Calculated properties

[vdW-DF2] (11-20)-oriented MnSiSb2 surface [P3m1], 5.9 Å thin film: ionization potential = 4.51 eV